Computed values

According to TASK, the (11-20) surface of GaAlPAs in P3m1 (5.9 Å film) has an EA of 4.14 eV.

At the r2SCAN meta-GGA level, rhombohedral InSbSnS(11-20) in R3m (thickness t = 9.5 Å) shows an EA of 3.88 eV.